DFT results

| compound | case | theory | remark | result |
|---|---|---|---|---|
| Pca21-phase ZrO2 doped with 12.5% Gd and 6.25% Ge (cation-site basis) and containing 3.12% compensating O vacancies (O-site basis) | 0 GPa, Zr26Gd4Ge2O62 quasirandom supercell, single configuration | r2SCAN+rVV10 | the polar phase is strongly distorted | average volume per cation 34.58 Å³; mean polar displacement of the anions from their fluorite sites 0.218 angstrom |
| layered hexagonal (held flat) AlN | clamped to the wurtzite phase's (0001) plane at -1% biaxial strain | r2SCAN+rVV10 | - | average volume per cation 18.16 Å³; ratio of lattice constants c/a 1.446; mean in-plane stress (tensile positive) -43.9 GPa |
| HfO2 (polar orthorhombic Pca2₁) doped with Sr on 3.12% of the cation sublattice and charge-balanced by vacancies on 1.56% of O sites | (111) thin film, in-plane biaxial strain +1%, one Hf31SrO63 quasirandom supercell, homogeneous ferroelectric switching with the path passing through the tetragonal polymorph | r2SCAN+rVV10 | the tetragonal structure is distorted | V/N_cation at the transition state 33.52 Å³; computed E_gap (at the transition state) 4.63 eV |
| wurtzite AlN in which Be replaces 6.25% of the cations and 2.08% of the N sites are left vacant for charge compensation | 0 GPa, Al45Be3N47 quasirandom supercell, single configuration | r2SCAN+rVV10 | - | average volume per cation 20.60 Å³; ratio of lattice constants c/a 1.597; average internal structural parameter u 0.3843 |
| Hf0.5Zr0.5O2, polar orthorhombic phase (Pca21) | film orientation (001), biaxial strain +1%, one Hf16Zr16O64 SQS, switching path: uniform, via Pbcm, oxygen through the cation planes | r2SCAN+rVV10 | - | V/N_cation at the transition state 32.92 Å³; computed E_gap (at the transition state) 4.46 eV |
| cerium-doped Hf0.5Zr0.5O2 in the polar Pca2_1 phase, Ce on 6.25% of cation sites | coherent with the (001) plane of the polar phase at 0% biaxial strain, in its own most stable orientation, one SQS supercell (Hf15Zr15Ce2O64) | r2SCAN+rVV10 | - | average volume per cation 33.99 Å³; mean in-plane stress (tensile positive) 0.0 GPa |
| layered hexagonal (held flat) GaN with Be on 2.08% of the cation sites and O on 2.08% of the anion sites | stress-free, one quasi-random Ga47BeN47O cell | r2SCAN+rVV10 | - | average volume per cation 22.14 Å³; ratio of lattice constants c/a 1.437 |
| Si-doped polar orthorhombic (Pca2_1) HfO2 with Si on 6.25% of the cation sites and uncompensated vacancies on 1.56% of the O sites | unstressed, one Hf30Si2O63 SQS, uniform polarization inversion, polar → tetragonal → reversed polar | r2SCAN+rVV10 | the tetragonal structure is distorted | V/N_cation at the transition state 33.10 Å³; computed E_gap (at the transition state) 1.93 eV |
| silicon-doped HfO2 in the polar Pca2_1 phase, Si on 6.25% of cation sites | Hf30Si2O64 SQS (one configuration), (001) film strained biaxially by 0%, collective polarization reversal with role reversal of polar and spacer layers | r2SCAN+rVV10 | - | V/N_cation at the transition state 33.22 Å³; computed E_gap (at the transition state) 5.04 eV |
| Sc-doped rocksalt AlN with 37.5% of the cation sites substituted | 0 GPa, Al30Sc18N48 quasirandom supercell, single configuration | r2SCAN+rVV10 | - | average volume per cation 18.96 Å³ |
| polar orthorhombic (Pca21) HfO2 with In on 6.25% of the cation sites and compensating vacancies on 1.56% of the O sites | stress-free, one quasi-random Hf30In2O63 cell | r2SCAN+rVV10 | - | average volume per cation 33.29 Å³; mean polar displacement of the anions from their fluorite sites 0.268 angstrom |
| polar orthorhombic (Pca21) ZrO2 with La on 6.25% of the cation sites and compensating vacancies on 1.56% of the O sites | (001) film at +1% biaxial strain, one quasi-random Zr30La2O63 cell | r2SCAN+rVV10 | - | average volume per cation 35.05 Å³; mean polar displacement of the anions from their fluorite sites 0.263 angstrom; mean in-plane stress (tensile positive) 3.9 GPa |
| Ti-doped tetragonal HfO2 (P42/nmc) with 6.25% of the cation sites substituted | coherent with the (001) plane of the polar phase at 0% biaxial strain, in its own most stable orientation, one SQS supercell (Hf30Ti2O64) | r2SCAN+rVV10 | the tetragonal cell is distorted, and is tetragonal only on average | average volume per cation 33.08 Å³; mean in-plane stress (tensile positive) -0.8 GPa |
| polar orthorhombic (Pca21) ZrO2 with Sr on 3.12% of the cation sites and compensating vacancies on 1.56% of the O sites | (111) film at -1% biaxial strain, one quasi-random Zr31SrO63 cell, uniform polarization reversal with the polar and spacer layers swapping roles | r2SCAN+rVV10 | - | V/N_cation at the transition state 34.02 Å³; computed E_gap (at the transition state) 4.11 eV |
| monoclinic (P21/c) HfO2 with Y on 6.25% of the cation sites and Ta on 6.25% of the cation sites | clamped to the polar phase's (001) plane at +2% biaxial strain, in its own lowest orientation, one quasi-random Hf28Y2Ta2O64 cell | r2SCAN+rVV10 | - | average volume per cation 34.64 Å³; mean in-plane stress (tensile positive) -0.1 GPa |
| Hf0.5Zr0.5O2 (polar orthorhombic Pca2₁) doped with Y on 6.25% of the cation sublattice and charge-balanced by vacancies on 1.56% of O sites | (111) film, biaxial strain ε = -2%, one quasi-random cation arrangement in a Hf15Zr15Y2O63 cell | r2SCAN+rVV10 | - | average volume per cation 33.14 Å³; mean polar displacement of the anions from their fluorite sites 0.278 angstrom; mean in-plane stress (tensile positive) -7.9 GPa |
| wurtzite polymorph of GaN | at its own relaxed lattice constants | r2SCAN+rVV10 | - | average volume per cation 22.61 Å³; ratio of lattice constants c/a 1.629; average internal structural parameter u 0.3767 |
| monoclinic (P21/c) ZrO2 with uncompensated vacancies on 3.12% of the O sites | clamped to the polar phase's (001) plane at -2% biaxial strain, in its own lowest orientation, Zr32O62 cell | r2SCAN+rVV10 | - | average volume per cation 33.94 Å³; mean in-plane stress (tensile positive) -9.2 GPa |
| wurtzite GaN with 33.3% Sc on the cation sublattice | (0001) film, biaxial strain ε = +1%, one Ga32Sc16N48 quasirandom cell, lowest-lying unconstrained +P to −P path found, 48 f.u. | r2SCAN+rVV10 | - | V/N_cation at the transition state 24.90 Å³; axial ratio c/a at the transition state 1.554; computed E_gap (at the transition state) 2.52 eV |
| antipolar Pbca phase of ZrO2 with 6.25% Ce substitution on the cation sublattice | 0 GPa, Zr30Ce2O64 quasirandom supercell, single configuration | r2SCAN+rVV10 | - | average volume per cation 34.12 Å³ |
| (Ca, Zr) co-doped layered hexagonal GaN with 16.7% Ca and 16.7% Zr on the cation sites, layers held flat | 0 GPa, Ga32Ca8Zr8N48 quasirandom supercell, single configuration | r2SCAN+rVV10 | - | average volume per cation 24.87 Å³; ratio of lattice constants c/a 1.340 |
| polar orthorhombic (Pca21) HfO2 with Y on 3.12% of the cation sites and Ta on 3.12% of the cation sites | stress-free, one quasi-random Hf30YTaO64 cell, uniform polarization reversal with oxygen crossing the cation planes, through Pbcm | r2SCAN+rVV10 | - | V/N_cation at the transition state 32.40 Å³; computed E_gap (at the transition state) 4.31 eV |
| HfO2, polar orthorhombic phase (Pca21) | (011) film, equibiaxial strain 0% (tensile positive) | r2SCAN+rVV10 | - | average volume per cation 33.10 Å³; mean polar displacement of the anions from their fluorite sites 0.286 angstrom; mean in-plane stress (tensile positive) 0.0 GPa |
| layered hexagonal (held flat) AlN with Lu on 8.33% of the cation sites | clamped to the wurtzite phase's (0001) plane at -1% biaxial strain, one quasi-random Al44Lu4N48 cell | r2SCAN+rVV10 | - | average volume per cation 19.18 Å³; ratio of lattice constants c/a 1.451; mean in-plane stress (tensile positive) -39.2 GPa |
| HfO2 (polar orthorhombic Pca2₁) doped with Tm on 12.5% of the cation sublattice and charge-balanced by vacancies on 3.12% of O sites | 0 GPa, Hf28Tm4O62 quasirandom supercell, single configuration | r2SCAN+rVV10 | - | average volume per cation 33.73 Å³; mean polar displacement of the anions from their fluorite sites 0.242 angstrom |
| polar orthorhombic (Pca21) ZrO2 with Gd on 6.25% of the cation sites and compensating vacancies on 1.56% of the O sites | (111) film at +1% biaxial strain, one quasi-random Zr30Gd2O63 cell | r2SCAN+rVV10 | - | average volume per cation 34.82 Å³; mean polar displacement of the anions from their fluorite sites 0.250 angstrom; mean in-plane stress (tensile positive) 3.7 GPa |
| wurtzite AlN with In on 8.33% of the cation sites and Lu on 8.33% of the cation sites | stress-free, one quasi-random Al40In4Lu4N48 cell | r2SCAN+rVV10 | - | average volume per cation 22.35 Å³; ratio of lattice constants c/a 1.593; average internal structural parameter u 0.3832 |
| polar orthorhombic (Pca21) HfO2 with Sb on 18.8% of the cation sites and compensating vacancies on 4.69% of the O sites | stress-free, one quasi-random Hf26Sb6O61 cell, uniform polarization reversal with oxygen crossing the cation planes, through Pbcm | r2SCAN+rVV10 | - | V/N_cation at the transition state 33.48 Å³; computed E_gap (at the transition state) 2.02 eV |
| wurtzite AlN alloyed with Ca and Zr at 12.5% and 12.5% of the cation sites, respectively | 0 GPa, one Al36Ca6Zr6N48 quasirandom supercell, lowest of the unconstrained ferroelectric switching paths found, 48 formula units | r2SCAN+rVV10 | - | V/N_cation at the transition state 23.79 Å³; axial ratio c/a at the transition state 1.577; computed E_gap (at the transition state) 2.44 eV |
| scandium-doped wurtzite AlN (50% of cation sites) with dopants filling consecutive basal planes in turn | no external stress, supercell composition Al24Sc24N48 | r2SCAN+rVV10 | - | average volume per cation 24.56 Å³; ratio of lattice constants c/a 1.577; average internal structural parameter u 0.3861 |
| antipolar orthorhombic (Pbca) HfO2 with Ce on 6.25% of the cation sites | clamped to the polar phase's (111) plane at +2% biaxial strain, in its own lowest orientation, one quasi-random Hf30Ce2O64 cell | r2SCAN+rVV10 | - | average volume per cation 34.22 Å³; mean in-plane stress (tensile positive) 8.1 GPa |
| Yb-substituted Pbca HfO2 (antipolar orthorhombic), Yb/(all cations) = 12.5%, compensating O vacancy site fraction = 3.12% | 0 GPa, Hf28Yb4O62 quasirandom supercell, single configuration | r2SCAN+rVV10 | - | average volume per cation 33.57 Å³ |